[DD-PBE0 on HSE06 geometries] cubic In2O3, N_{i} defect, charge 0, spin 1/2, about C1 symmetry, nucleus: In with 5 O at 2.12 to 2.24 Å and 1 N at 2.16 Å, 2.16 Å from the atom with the most spin: quadrupole coupling eQVzz/h of ¹¹⁵In = -203 MHz, net spin on the atom (in its Voronoi cell) = 0.006 electrons
[r2SCAN on HSE06 geometries] InGaZnO4 in P2/m, N_{O}–Sn_{Ga} complex, Ga and Zn ordered in rows, charge +1, spin 1/2, on the O site with 2 Ga and 2 Zn at a mean 2.03 Å, about C1 symmetry, nucleus: In with 6 O at 2.13 to 2.25 Å, 3.31 Å from the atom with the most spin: quadrupole coupling eQVzz/h of ¹¹⁵In = 153 MHz, net spin on the atom (in its Voronoi cell) = -0.002 electrons